Computed values

[DFT (r2SCAN)] Fe2NiCu (#47): electric field gradient Vzz at Fe = 4.70 ×10²¹ V/m², quadrupole asymmetry parameter for iron = 0.08, electric field gradient Vzz at Ni = 2.17 ×10²¹ V/m², quadrupole asymmetry parameter for nickel = 0.73, magnitude of the Ni quadrupole coupling constant = 8.50 MHz, highest pure quadrupole resonance frequency of nickel = 4.61 MHz
[DFT (r2SCAN)] BaGe6 (Cmcm): electric field gradient Vzz at Ba = 3.76 ×10²¹ V/m², quadrupole asymmetry parameter for barium = 0.48, magnitude of the Ba quadrupole coupling constant = 21.5 MHz, highest pure quadrupole resonance frequency of barium = 11.1 MHz
[DFT (r2SCAN)] NaCuHfS3 (#11): electric field gradient Vzz at Na = 0.43 ×10²¹ V/m², quadrupole asymmetry parameter for sodium = 0.03, magnitude of the Na quadrupole coupling constant = 1.08 MHz, highest pure quadrupole resonance frequency of sodium = 0.538 MHz, electric field gradient Vzz at Cu = 1.95 ×10²¹ V/m², quadrupole asymmetry parameter for copper = 0.23
[r2SCAN+rVV10] CdZnTeSe (#156): electric field gradient Vzz at Te = 16.0 ×10²¹ V/m², quadrupole asymmetry parameter for tellurium = 0.00, electric field gradient Vzz at Se = -4.49 ×10²¹ V/m², quadrupole asymmetry parameter for selenium = 0.00
[DFT (r2SCAN)] Ta2AlB (#194): electric field gradient Vzz at Ta = 13.2 ×10²¹ V/m², quadrupole asymmetry parameter for tantalum = 0.00, magnitude of the Ta quadrupole coupling constant = 1015 MHz, highest pure quadrupole resonance frequency of tantalum = 218 MHz, electric field gradient Vzz at Al = -4.17 ×10²¹ V/m², quadrupole asymmetry parameter for aluminum = 0.00
[DFT (r2SCAN)] lithium cyanide (#62): electric field gradient Vzz at N = -7.53 ×10²¹ V/m², quadrupole asymmetry parameter for nitrogen = 0.04, magnitude of the N quadrupole coupling constant = 3.72 MHz, highest pure quadrupole resonance frequency of nitrogen = 2.83 MHz
[DFT (r2SCAN)] YScIr2 (#123): electric field gradient Vzz at Y = -4.34 ×10²¹ V/m², quadrupole asymmetry parameter for yttrium = 0.00, electric field gradient Vzz at Sc = -0.55 ×10²¹ V/m², quadrupole asymmetry parameter for scandium = 0.00, magnitude of the Sc quadrupole coupling constant = 2.93 MHz, highest pure quadrupole resonance frequency of scandium = 0.628 MHz
[DFT (r2SCAN)] Fe4Ir (I4/m): electric field gradient Vzz at Fe = -0.37 ×10²¹ V/m², quadrupole asymmetry parameter for iron = 0.60
[DFT (r2SCAN)] CsNa2Cu3As2 (#166): electric field gradient Vzz at As = 1.85 ×10²¹ V/m², quadrupole asymmetry parameter for arsenic = 0.00, magnitude of the As quadrupole coupling constant = 13.9 MHz, highest pure quadrupole resonance frequency of arsenic = 6.96 MHz
[DFT (r2SCAN)] AcBeThN3 (P21/m): electric field gradient Vzz at Be = -0.76 ×10²¹ V/m², quadrupole asymmetry parameter for beryllium = 0.18, magnitude of the Be quadrupole coupling constant = 0.975 MHz, highest pure quadrupole resonance frequency of beryllium = 0.490 MHz, electric field gradient Vzz at Ac = -28.4 ×10²¹ V/m², quadrupole asymmetry parameter for actinium = 0.18
[r2SCAN+rVV10] PdSeO3 (P21/m): electric field gradient Vzz at Se = -36.1 ×10²¹ V/m², quadrupole asymmetry parameter for selenium = 0.20
[DFT (r2SCAN)] Ca2MgF6 (#136): electric field gradient Vzz at Ca = 2.40 ×10²¹ V/m², quadrupole asymmetry parameter for calcium = 0.16, magnitude of the Ca quadrupole coupling constant = 2.37 MHz, highest pure quadrupole resonance frequency of calcium = 0.506 MHz, electric field gradient Vzz at Mg = 0.63 ×10²¹ V/m², quadrupole asymmetry parameter for magnesium = 0.61
[DFT (r2SCAN)] BaPdH4 (#63): electric field gradient Vzz at Ba = -4.67 ×10²¹ V/m², quadrupole asymmetry parameter for barium = 0.17, magnitude of the Ba quadrupole coupling constant = 26.7 MHz, highest pure quadrupole resonance frequency of barium = 13.4 MHz, electric field gradient Vzz at Pd = 5.17 ×10²¹ V/m², quadrupole asymmetry parameter for palladium = 0.70
[r2SCAN+rVV10] Tl3AlS3 (#14): electric field gradient Vzz at Al = -1.40 ×10²¹ V/m², quadrupole asymmetry parameter for aluminum = 0.83, magnitude of the Al quadrupole coupling constant = 4.96 MHz, highest pure quadrupole resonance frequency of aluminum = 1.35 MHz
[r2SCAN+U] Mn2FeTi3(PO4)6 (#146): electric field gradient Vzz at Fe = -18.1 ×10²¹ V/m², quadrupole asymmetry parameter for iron = 0.00
[DFT (r2SCAN)] Pd3Cu2Ga4 (#12): electric field gradient Vzz at Cu = 1.40 ×10²¹ V/m², quadrupole asymmetry parameter for copper = 0.38, magnitude of the Cu quadrupole coupling constant = 7.46 MHz, highest pure quadrupole resonance frequency of copper = 3.82 MHz